Simulation summary

optB88-vdW gives the (10-10) surface of PtAl4Si (space group R-3m) (3.7 Å film) (remark: doubtful: it includes the strain energy of another functional's geometry) an E_surf of 1.3 J/m2. HISS gives a (101)-oriented Nb4GaSb2 surface (space group I4/mcm) (11.2 Å thick) (remark: doubtful: it includes the strain energy of another functional's geometry) an E_surf of 1.9 J/m2. HISS gives a (101)-oriented Sc2Cu2In surface (space group P4/mbm) (12.3 Å thick) (remark: doubtful: it includes the strain energy of another functional's geometry) an E_surf of 1.5 J/m2. HSE predicts that a (010)-oriented LiCaGaN2 surface (space group P2_1/c) (13.8 Å thick) has an E_surf of 1.4 J/m2. r²SCAN gives a (010)-oriented ordered In0.25Ga0.25Al0.5N surface (space group C2/m) (7.5 Å thick) an E_surf of 2.4 J/m2. HISS gives a (11-20)-oriented ScAuIn surface (space group P6_3/mmc) (9.5 Å thick) (remark: doubtful: it includes the strain energy of another functional's geometry) an E_surf of 1.2 J/m2. HISS predicts that a (110)-oriented Ir2PdGa3 surface (space group P4/mmm) (6.2 Å thick) (remark: doubtful: it includes the strain energy of another functional's geometry) has an E_surf of 1.8 J/m2. r²SCAN gives a (100)-oriented TiVO4 surface (space group Pmma) (5.7 Å thick) an E_surf of 0.7 J/m2.